First-principles data

r²SCAN gives Mn2AuAl in F-43m a volume of 15.2 Å³ per atom. r²SCAN gives CoNi7 in P-6m2 a net moment of 0.88 μB per atom. r²SCAN gives Ti2NbV in Fm-3m a shear modulus of 28 GPa and a Young's modulus of 75 GPa. r²SCAN gives HfMnGe in P-62m a theoretical band gap of 0.00 eV.